Simulation summary

At the HSE06 level, an ultrathin sheet of Bi$_2$Te$_3$ shows a valence band maximum below the vacuum level of 5.7 eV.
At the LDA level, a sheet of PdSeO3 (-1.5% biaxial strain in its plane) shows a valence band maximum below the vacuum level of 5.5 eV.
According to HSEsol, an ultrathin sheet of SnS$_2$ has a valence band maximum below the vacuum level of 7.4 eV.
At the PBE0@PBE level, an ultrathin sheet of MoSe$_2$ shows a valence band maximum below the vacuum level of 5.8 eV.
According to LDA, an ultrathin sheet of Sb$_2$Te$_3$ (+4% uniaxial strain in its plane, at right angles to a shortest lattice vector) has a valence band maximum below the vacuum level of 5.0 eV.
According to r2SCAN, an ultrathin sheet of CdF$_2$ (+3.2% uniaxial strain along a shortest lattice vector, other dimensions held) has a valence band maximum below the vacuum level of 9.0 eV.
At the HSE06 level, an ultrathin sheet of In$_3$GaSe$_3$S (-1.5% biaxial strain in its plane) (remark: doubtful) shows a valence band maximum below the vacuum level of 6.5 eV.
According to PBEsol, a sheet of HfSe2 has a valence band maximum below the vacuum level of 5.6 eV.
At the rSCAN level, an ultrathin sheet of AsP (-1.5% biaxial strain in its plane) shows a valence band maximum below the vacuum level of 4.6 eV.
At the PBE+D3(BJ) level, an ultrathin sheet of SnAsSe shows a valence band maximum below the vacuum level of 5.8 eV.
At the HSEsol level, a sheet of SnGeS4 (-2% uniaxial strain in its plane, at right angles to a shortest lattice vector) shows a valence band maximum below the vacuum level of 7.2 eV.
At the LDA level, an ultrathin sheet of HfSSe shows a valence band maximum below the vacuum level of 5.9 eV.
At the r2SCAN+D3(BJ)-ATM level, a sheet of NaNbCl6 (+3% biaxial strain in its plane) shows a valence band maximum below the vacuum level of 8.1 eV.
At the HSE06@PBE level, an ultrathin sheet of BN (+1.5% biaxial strain in its plane) shows a valence band maximum below the vacuum level of 6.7 eV.
At the PBE level, an ultrathin sheet of Sb$_4$S$_3$Se$_3$ (+1% biaxial strain in its plane) (remark: doubtful) shows a valence band maximum below the vacuum level of 5.6 eV.
At the LDA level, an ultrathin sheet of WMoS$_4$ (+0.75% biaxial strain in its plane) shows a valence band maximum below the vacuum level of 6.1 eV.
At the r2SCAN level, an ultrathin sheet of GeTe shows a valence band maximum below the vacuum level of 4.3 eV.
At the PBE level, an ultrathin sheet of CdI$_2$ (-2% biaxial strain in its plane) shows a valence band maximum below the vacuum level of 6.3 eV.
At the PBEsol level, a sheet of GaS (on the lattice of GaSe) shows a valence band maximum below the vacuum level of 6.0 eV.
According to PBE, an ultrathin sheet of TaRhS$_4$ has a valence band maximum below the vacuum level of 6.0 eV.
According to LDA, an ultrathin sheet of ZrSSe has a valence band maximum below the vacuum level of 6.0 eV.
At the HSEsol level, an ultrathin sheet of SnMgO$_2$ (+3% uniaxial strain along a shortest lattice vector) (remark: doubtful) shows a valence band maximum below the vacuum level of 4.4 eV.
At the revPBE level, an ultrathin sheet of Sn$_2$GeZnO$_4$ (remark: doubtful) shows a valence band maximum below the vacuum level of 4.8 eV.
At the PW91 level, an ultrathin sheet of GeBi$_2$Te$_4$ (-0.8% uniaxial strain in its plane, at right angles to a shortest lattice vector) (remark: doubtful: the k-points may have missed a band edge, or a crossing of bands) shows a valence band maximum below the vacuum level of 5.0 eV.
According to PBE, an ultrathin sheet of GeWTe$_3$ has a valence band maximum below the vacuum level of 4.3 eV.
According to HSE06@PBE, an ultrathin sheet of SnSb$_2$Te$_4$ has a valence band maximum below the vacuum level of 4.8 eV.
At the BLYP level, an ultrathin sheet of BiTeI (-1% biaxial strain in its plane) (remark: doubtful) shows a valence band maximum below the vacuum level of 5.8 eV.
According to HSE06@PBE, an ultrathin sheet of Mo$_3$S$_5$Te (remark: doubtful) has a valence band maximum below the vacuum level of 5.3 eV.
At the PBE+D3 level, a sheet of PbI2 shows a valence band maximum below the vacuum level of 6.4 eV.
According to PBE, a sheet of SnSSe (on the lattice of PtSSe) has a valence band maximum below the vacuum level of 5.8 eV.
At the PBE level, an ultrathin sheet of CrSBr shows a valence band maximum below the vacuum level of 5.6 eV.